Task: estimate the hybrid DFT (HSE06) result for near-interfacial V_O in an amorphous Al$_2$O$_3$/InGaZn$_4$O$_7$ bilayer, both layers amorphous (6.4 Å into the amorphous InGaZn4O7 from interface 1, at a site bonded to 1 Ga + 1 In + 2 Zn) (remark: one site in one model; the glass itself may hold the carrier; not converged with the cell's size; a lower structure may be missing; this method missed its lab check).
Answer: E$_t$ − E$_v$ (+2/0), a-InGaZn$_4$O$_7$ 2.10 eV, thermodynamic transition level (+2/0), energy below the conduction band minimum of amorphous InGaZn$_4$O$_7$ 0.37 eV, E$_t$ − E$_v$ (+2/0), a-Al$_2$O$_3$ 1.78 eV and thermodynamic transition level (+2/0), energy below the conduction band minimum of amorphous Al$_2$O$_3$ 3.66 eV

Task: estimate the HISS result for extra O atom at an interstitial site near the amorphous HfO$_2$/amorphous InGaZn$_4$O$_7$ interface (2.8 Å into the amorphous InGaZn4O7 from interface 1, bonded to 1 In + 1 O + 1 Zn at charge +1, bonded to 1 Ga + 3 Zn at charge -2) (remark: one site in one model; the same calculation in HSE06 missed its lab check).
Answer: E$_t$ − E$_v$ (+1/0), a-InGaZn$_4$O$_7$ 1.29 eV